Calculations on the band of the C-H stretch of CH bonded to two C and Hf (5 modes per cell) at the reacting site before the step O-Hf(C5H5)(OH)2* + H2O → O-Hf(OH)3* + CpH (earlier: HfCp(NMe2)3 binds at O-H and loses NMe2 as HNMe2, then H2O replaces the grafted group's NMe2 with OH, releasing HNMe2 (twice)) on α-cristobalite SiO2(101) with 4.9 single silanols per nm² (1.6 nm² cell) with r2SCAN+rVV10 yield a mean bond length ⟨r⟩ of the stretching bonds of 1.082 angstrom and an interatomic force constant along the bond axis, from the Cartesian Hessian of 33.6 eV/Å².